Task: estimate the optB88-vdW//rev-vdW-DF2 result for Mo(CH2CHCH2)4* dissociation into Mo(CH2CHCH2)3* and CH2CHCH2* on Mo(110) with 9.1 preadsorbed NH per nm² (A = 1.75 nm²) (remark: the same calculation in rev-vdW-DF2 missed its lab check on clean surfaces' barriers; the layer rearranges into a higher form than its reference, and a lower one may exist; the layer has a lower arrangement that the search missed).
Answer: E_TS − E_IS, with the adsorbed reactant as initial state 0.69 eV

Task: estimate the optB88-vdW//rev-vdW-DF2 result for the H-transfer step from adsorbed CHC(O)CHCO to the Rh(100) surface, CHC(O)CHCO* → CC(O)CHCO* + H* (remark: the same calculation in rev-vdW-DF2 missed its lab check).
Answer: E_TS − E_IS, with the adsorbed reactant as initial state 0.74 eV